The 197Au Mössbauer spectrum of Ba6AuP3 [P21/m, monoclinic] was studied in r2SCAN+rVV10, where its quadrupole splitting (Au) equals 2.90 mm/s, its field gradient Vzz (Au) equals 23.8 ×10²¹ V/m² and its field gradient's asymmetry (Au) equals 0.99. Within r2SCAN+rVV10, the 197Au Mössbauer spectrum of Sr4AuBi2 [R-3m] is found to have a quadrupole splitting (Au) of 0.01 mm/s. Within r2SCAN, the 193Ir Mössbauer spectrum of Sc2Ru3Ir [P63/mmc, hexagonal] is found to have a quadrupole splitting (Ir) of -2.47 mm/s, a field gradient Vzz (Ir) of -16.0 ×10²¹ V/m² and a field gradient's asymmetry (Ir) of 0.00. The 197Au Mössbauer spectrum of CaYPtAu [Amm2] was studied in r2SCAN, where its quadrupole splitting (Au) equals 1.68 mm/s, its field gradient Vzz (Au) equals 15.2 ×10²¹ V/m² and its field gradient's asymmetry (Au) equals 0.49. Within r2SCAN, the 193Ir Mössbauer spectrum of TiCoIrIn [F-43m] is found to have a quadrupole splitting (Ir) of -0.12 mm/s, a field gradient Vzz (Ir) of -0.77 ×10²¹ V/m² and a field gradient's asymmetry (Ir) of 0.00. Within r2SCAN, the 197Au Mössbauer spectrum of Ba3Au2Sn2 [C2/m, monoclinic] is found to have a quadrupole splitting (Au) of 4.40 mm/s, a field gradient Vzz (Au) of 40.1 ×10²¹ V/m² and a field gradient's asymmetry (Au) of 0.45. The 197Au Mössbauer spectrum of BaCuAuSn2 [I-4m2] was studied in r2SCAN, where its quadrupole splitting (Au) equals -0.25 mm/s, its field gradient Vzz (Au) equals -2.37 ×10²¹ V/m² and its field gradient's asymmetry (Au) equals 0.00. The 197Au Mössbauer spectrum of Ag4AuZn8 [Pmm2, orthorhombic] was studied in r2SCAN, where its quadrupole splitting (Au) equals -1.46 mm/s, its field gradient Vzz (Au) equals -13.5 ×10²¹ V/m² and its field gradient's asymmetry (Au) equals 0.33. The 193Ir Mössbauer spectrum of Y3IrPt2Zn3 [P-62m, hexagonal] was studied in r2SCAN, where its quadrupole splitting (Ir) equals 0.69 mm/s, its field gradient Vzz (Ir) equals 4.48 ×10²¹ V/m² and its field gradient's asymmetry (Ir) equals 0.00. Within r2SCAN, the 193Ir Mössbauer spectrum of NiRuIr [Imm2] is found to have a quadrupole splitting (Ir) of -1.03 mm/s, a field gradient Vzz (Ir) of -6.67 ×10²¹ V/m² and a field gradient's asymmetry (Ir) of 0.03. The 193Ir Mössbauer spectrum of Ra3Ir(CN)3 [P63/m, hexagonal] was studied in r2SCAN, where its quadrupole splitting (Ir) equals 5.06 mm/s, its field gradient Vzz (Ir) equals 32.8 ×10²¹ V/m² and its field gradient's asymmetry (Ir) equals 0.00. The 197Au Mössbauer spectrum of BaAuBi3 [Pmn21, orthorhombic] was studied in r2SCAN+rVV10, where its quadrupole splitting (Au) equals 0.93 mm/s, its field gradient Vzz (Au) equals 7.94 ×10²¹ V/m² and its field gradient's asymmetry (Au) equals 0.83.